Simulation summary

## zinc-blende BeS in F-43m, +2% biaxial strain in the (111) plane, other dimensions held
PBEsol results
energy difference ΔE with respect to the unstrained lattice: 7.857 meV per atom
average in-plane normal stress (+ tensile, − compressive): 4.591 GPa

## CaPd2Sn in R-3m, under uniaxial strain of +4.5% in the [1-100] direction
r²SCAN results
remark: doubtful
energy difference ΔE with respect to the unstrained lattice: 12.86 meV per atom

## HfZrTiS6 in P3m1, under uniaxial strain of -0.75% in the [11-20] direction
r2SCAN+D3(BJ) results
energy difference ΔE with respect to the unstrained lattice: 0.537 meV per atom
uniaxial tensile stress (negative in compression): -1.079 GPa

## Hf2Ge in I4/mcm, under uniaxial strain of +4.5% in the [100] direction
HISS+SOC results
energy difference ΔE with respect to the unstrained lattice: 27.25 meV per atom
uniaxial tensile stress (negative in compression): 10.16 GPa

## Cd2SnSiAs4 in I-42m, under uniaxial strain of +1.2% in the [100] direction
HSE12s results
energy difference ΔE with respect to the unstrained lattice: 0.613 meV per atom
uniaxial tensile stress (negative in compression): 0.635 GPa

## antiperovskite Sr3SnO, under uniaxial strain of +0.8% in the [001] direction
SCAN results
energy difference ΔE with respect to the unstrained lattice: 0.479 meV per atom
uniaxial tensile stress (negative in compression): 0.691 GPa

## ThNF in R-3m, biaxial ε∥ = +1.5%, (0001) plane
PBEsol results
energy difference ΔE with respect to the unstrained lattice: 5.916 meV per atom
average in-plane normal stress (+ tensile, − compressive): 4.019 GPa

## ZrSnPtS6 in P3m1, shear strain of +0.75% between the [11-20] and [1-100] directions
r2SCAN+D3(BJ) results
energy difference ΔE with respect to the unstrained lattice: 0.228 meV per atom
τ_shear: 0.457 GPa

## O1-NiO2, under uniaxial strain of -0.8% in the [1-100] direction
vdW-DF2 results
remark: doubtful: it relaxed to a cell whose proportions differ from the given one's by over 8%
energy difference ΔE with respect to the unstrained lattice: 0.645 meV per atom
uniaxial tensile stress (negative in compression): -2.269 GPa

## 3C-AlN, under uniaxial strain of -1% in the [111] direction
r²SCAN results
energy difference ΔE with respect to the unstrained lattice: 1.576 meV per atom
uniaxial tensile stress (negative in compression): -4.574 GPa

## CuPt4 in I4/m, biaxial ε∥ = -0.8%, (001) plane
PET-MAD-S 1.6 (machine-learned potential) results
energy difference ΔE with respect to the unstrained lattice: 1.237 meV per atom
average in-plane normal stress (+ tensile, − compressive): -1.746 GPa

## Pb5SSe3Te in I4mm, under uniaxial strain of -2.25% in the [001] direction
r²SCAN results
energy difference ΔE with respect to the unstrained lattice: 2.879 meV per atom
uniaxial tensile stress (negative in compression): -1.498 GPa

## 2H-GaS, under uniaxial strain of +2% in the [11-20] direction
rVV10 results
energy difference ΔE with respect to the unstrained lattice: 2.546 meV per atom
uniaxial tensile stress (negative in compression): 1.819 GPa

## ScGaZnO4 in R3m, (0001)-plane biaxial strain: +1.5%, cell clamped out of plane
r²SCAN results
energy difference ΔE with respect to the unstrained lattice: 6.569 meV per atom
average in-plane normal stress (+ tensile, − compressive): 6.003 GPa

## CaIn2PbBr6 in R3, +1.5% uniaxial strain along [0001]
r²SCAN results
energy difference ΔE with respect to the unstrained lattice: 0.242 meV per atom
uniaxial tensile stress (negative in compression): 0.142 GPa

## BaCu2GeS3Se in P1, +1% biaxial strain in the (100) plane
r2SCAN+D3(BJ) results
energy difference ΔE with respect to the unstrained lattice: 1.205 meV per atom
average in-plane normal stress (+ tensile, − compressive): 0.843 GPa